First-principles data

At the DFT-r2SCAN level, CsAlS2 [C2/c, No. 15] shows a ρ of 2.96 g/cm³.